formula & space group & theory & result \\
\hline
Na$_{2}$FrSbS$_{4}$ & No. 121 & PBEsol & C$_{13}$ 12.79 GPa; C$_{33}$ 24.92 GPa; C$_{44}$ 6.38 GPa; isotropic Poisson ratio (VRH) 0.320; isotropic aggregate V$_{P}$ 3.030 km/s; polycrystalline transverse sound velocity 1.560 km/s \\
NiRu$_{3}$ & No. 187 & PBEsol & C$_{13}$ 171.6 GPa; C$_{33}$ 563.1 GPa; C$_{44}$ 129.6 GPa; isotropic Poisson ratio (VRH) 0.276; isotropic aggregate V$_{P}$ 6.659 km/s; polycrystalline transverse sound velocity 3.705 km/s \\
La$_{3}$Ba & No. 123 & PBEsol & C$_{13}$ 12.89 GPa; C$_{33}$ 35.73 GPa; C$_{44}$ 16.82 GPa; isotropic Poisson ratio (VRH) 0.223; isotropic aggregate V$_{P}$ 2.508 km/s; polycrystalline transverse sound velocity 1.498 km/s \\
Fe6GaAl & P4/mmm & PBEsol & C$_{13}$ 172.1 GPa; C$_{33}$ 206.5 GPa; C$_{44}$ 139.1 GPa; maximum local spin moment 2.331 μB; isotropic Poisson ratio (VRH) 0.347 \\